- Ag6TeSe6 [R-3m]: r²SCAN+SOC density of states N(E) averaged over approximately EF ± 0.4 eV 0.425 states/eV per atom
- CsCu3O2 [P-3m1]: RS-DDH theoretical minimum direct band gap 3.325 eV
- NaTlBa2Br6 [R3]: WC cell volume per atom 38.7 Å^3/atom
- orthorhombic perovskite bismuth indate [Pna2_1], +2.4% biaxial strain in the (001) plane: r2SCAN (remark: doubtful: two programs disagree under PBEsol) longest center-to-vertex distance in the In coordination polyhedron 2.258 Å